monoclinic Sr<sub>3</sub>Al<sub>2</sub>Si<sub>4</sub> [#12] / r2SCAN / reflectivity (450 nm) 48 % / reflectivity (550 nm) 47 % / reflectivity (633 nm) 47 % / reflectivity (650 nm) 47 %
tetragonal HfRuPt<sub>2</sub> [#123] / r2SCAN / reflectivity (450 nm) 55 % / reflectivity (550 nm) 48 % / reflectivity (633 nm) 48 % / reflectivity (650 nm) 48 %
orthorhombic NbRh<sub>2</sub>Pd<sub>2</sub> [#63] / r2SCAN / reflectivity (450 nm) 66 % / reflectivity (550 nm) 63 % / reflectivity (633 nm) 62 % / reflectivity (650 nm) 62 %
monoclinic NiBi<sub>3</sub> [#11] / r2SCAN+rVV10 / reflectivity (450 nm) 61 % / reflectivity (550 nm) 60 % / reflectivity (633 nm) 61 % / reflectivity (650 nm) 62 %
tetragonal Pr<sub>2</sub>Pd<sub>2</sub>Cd [#127] / r2SCAN / reflectivity (450 nm) 46 % / reflectivity (550 nm) 53 % / reflectivity (633 nm) 51 % / reflectivity (650 nm) 52 %
Bi2IrMg8 [C2/m] / r2SCAN / reflectivity (450 nm) 57 % / reflectivity (550 nm) 56 % / reflectivity (633 nm) 57 % / reflectivity (650 nm) 57 %
Ti5TaN6 [C2/m] / r2SCAN / reflectivity (450 nm) 45 % / reflectivity (550 nm) 82 % / reflectivity (633 nm) 89 % / reflectivity (650 nm) 90 %
CaNiIn5 [P4/mmm] / r2SCAN / reflectivity (450 nm) 70 % / reflectivity (550 nm) 69 % / reflectivity (633 nm) 69 % / reflectivity (650 nm) 70 %
cubic YAuZnIn [#216] / r2SCAN / reflectivity (450 nm) 60 % / reflectivity (550 nm) 62 % / reflectivity (633 nm) 70 % / reflectivity (650 nm) 72 %
YZr5 [Amm2] / r2SCAN / reflectivity (450 nm) 61 % / reflectivity (550 nm) 62 % / reflectivity (633 nm) 61 % / reflectivity (650 nm) 61 %
tetragonal Rh<sub>3</sub>PdPt<sub>4</sub> [#139] / r2SCAN / reflectivity (450 nm) 73 % / reflectivity (550 nm) 76 % / reflectivity (633 nm) 77 % / reflectivity (650 nm) 78 %
MnPd4Au4 [I4/mmm] / r2SCAN / reflectivity (450 nm) 51 % / reflectivity (550 nm) 56 % / reflectivity (633 nm) 58 % / reflectivity (650 nm) 59 %
rhombohedral BaSr<sub>2</sub>Pd<sub>9</sub> [#166] / r2SCAN / reflectivity (450 nm) 48 % / reflectivity (550 nm) 56 % / reflectivity (633 nm) 53 % / reflectivity (650 nm) 53 %
monoclinic Ti<sub>3</sub>TaW [#12] / r2SCAN / reflectivity (450 nm) 47 % / reflectivity (550 nm) 50 % / reflectivity (633 nm) 54 % / reflectivity (650 nm) 55 %
tetragonal Ba<sub>2</sub>Au<sub>4</sub>InGe<sub>3</sub> [#115] / r2SCAN / reflectivity (450 nm) 49 % / reflectivity (550 nm) 51 % / reflectivity (633 nm) 53 % / reflectivity (650 nm) 54 %
Pd2Zn [I4/mmm] / r2SCAN / reflectivity (450 nm) 52 % / reflectivity (550 nm) 60 % / reflectivity (633 nm) 63 % / reflectivity (650 nm) 64 %
tetragonal WRh<sub>6</sub>Sn [#123] / r2SCAN / reflectivity (450 nm) 69 % / reflectivity (550 nm) 68 % / reflectivity (633 nm) 65 % / reflectivity (650 nm) 65 %
rhombohedral Rh<sub>3</sub>IrB<sub>3</sub> [#148] / r2SCAN / reflectivity (450 nm) 47 % / reflectivity (550 nm) 47 % / reflectivity (633 nm) 49 % / reflectivity (650 nm) 50 %
hexagonal Zr<sub>5</sub>Pb<sub>3</sub>Sn [#193] / r2SCAN / reflectivity (450 nm) 47 % / reflectivity (550 nm) 45 % / reflectivity (633 nm) 51 % / reflectivity (650 nm) 52 %
Ir5ZnAl4 [P4/mmm] / r2SCAN / reflectivity (450 nm) 41 % / reflectivity (550 nm) 45 % / reflectivity (633 nm) 48 % / reflectivity (650 nm) 48 %
hexagonal La<sub>2</sub>Ag<sub>6</sub>Al<sub>3</sub> [#189] / r2SCAN / reflectivity (450 nm) 55 % / reflectivity (550 nm) 59 % / reflectivity (633 nm) 69 % / reflectivity (650 nm) 68 %
Au [Fm-3m] / r2SCAN / reflectivity (450 nm) 42 % / reflectivity (550 nm) 47 % / reflectivity (633 nm) 92 % / reflectivity (650 nm) 94 %
hexagonal Co<sub>3</sub>InSn<sub>2</sub> [#191] / r2SCAN / reflectivity (450 nm) 46 % / reflectivity (550 nm) 48 % / reflectivity (633 nm) 50 % / reflectivity (650 nm) 51 %
cubic GdRh<sub>3</sub>B [#221] / r2SCAN / reflectivity (450 nm) 61 % / reflectivity (550 nm) 53 % / reflectivity (633 nm) 55 % / reflectivity (650 nm) 55 %